Computed values

formula, symmetry, functional, temperature coefficient of resistance (TCR) at 300 K [% per K], electrical resistivity at 77 K [micro-ohm cm], electrical resistivity ρ at 300 K of a 8 nm wire oriented along the most favourable of the three axes [micro-ohm cm], electronic mean free path λ at T = 300 K weighted by contribution to the current [nm], Drude relaxation time at 300 K [fs], carrier thermal conductivity at 300 K according to the Wiedemann–Franz law [W/(m·K)]
tetragonal BaRuIrGe2, I-4m2, PBEsol + spin-orbit coupling, 0.36, 4.1, 24, 9.5, 18, 32
B2 RuAl, Pm-3m, DFT-r2SCAN, 0.37, 0.91, 12, 8.8, 11, 110
rhombohedral Sb2AsTe, R-3m, PBEsol + spin-orbit coupling, 0.34, 4.1, 29, 4.3, 3.2, 39
tetragonal Ir2NbAl, P4/mmm, PBEsol + spin-orbit coupling, 0.36, 1.7, 18, 13, 12, 70
tetragonal LaPdCuGe2, I-4m2, DFT-r2SCAN, 0.35, 3.0, 19, 8.7, 11, 46
B33 HfNi, -, DFT-r2SCAN, 0.35, 4.9, 31, 6.5, 12, 28
tetragonal LuB2C2, P4/mbm, DFT-r2SCAN, 0.46, 1.6, 40, 8.9, 9.1, 38
tetragonal Hf2Au, I4/mmm, DFT-r2SCAN, 0.34, 4.8, 40, 12, 16, 34
B2 IrAl, -, PBEsol + spin-orbit coupling, 0.38, 0.70, 43, 86, 67, 160
LaPtAgAl2, P4/nmm, DFT-r2SCAN, 0.35, 6.8, 38, 4.2, 7.0, 21
Sc3SnB, Pm-3m, DFT-r2SCAN, 0.42, 6.2, 130, 11, 37, 13
rhombohedral Bi3Se4, R-3m, PBEsol + spin-orbit coupling, 0.34, 19, 100, 3.6, 5.9, 8.2